DFT results

We ran vdW-DF-C09 on the (110) surface of CoAuAgGa (P4mm) (8.2 Å film) and found that its density of states within about 0.2 eV of the Fermi level is 0.768 states/eV per atom.
We ran PBE on the (110) surface of B2 IrAl (Pm-3m) (10.6 Å film) and found that its density of states within about 0.2 eV of the Fermi level is 0.321 states/eV per atom.
We ran PBE on the (11-20) surface of 1T-NiTe2 (P-3m1) (9.7 Å film) and found that its density of states within about 0.2 eV of the Fermi level is 0.572 states/eV per atom.
We ran LDA on intermetallic YTi₂Ga₄ (I4/mmm) and found that its density of states within about 0.2 eV of the Fermi level is 0.780 states/eV per atom.
When palladium platinum germanide (PdPtGe₂) (Pmn2₁) is calculated with PBE, the density of states within about 0.2 eV of the Fermi level is 0.256 states/eV per atom.
We ran LDA on Ge₅Si₂C (P3m1) and found that its density of states within about 0.2 eV of the Fermi level is 0.083 states/eV per atom.
We ran PBE+D3(BJ) on a sheet of WTe2 (Pmn21) (1 layer) and found that its density of states within about 0.2 eV of the Fermi level is 0.173 states/eV per atom.
When a (0 0 1)-oriented surface of zirconium titanium nitride (ZrTi₄N₅) (Immm) (film thickness 15.2 Å) is calculated with PBEsol, the density of states within about 0.2 eV of the Fermi level is 0.457 states/eV per atom.